DFT results

r²SCAN+rVV10 predicts that BaBi2Te2O12 (space group P-3) has an average volume per atom of 15 Å^3/atom.

r²SCAN+rVV10 predicts that Mg2MnN2 (space group Immm) has a net spin moment of 0.0 μ_B/atom.